r2SCAN+D4 gives C (Fd-3m) a transverse optical phonon frequency at the Γ point of 1330 cm^-1 and a zone-center LO phonon frequency of 1330 cm^-1. Experimentally, it has a zone-centre TO phonon of 167 meV (diamond, single crystal, triply degenerate Raman mode, type IIb, luminescence) and a zone-centre LO phonon of 39.9 THz (diamond, 300 K, TO and LO degenerate at zone centre, Raman spectroscopy).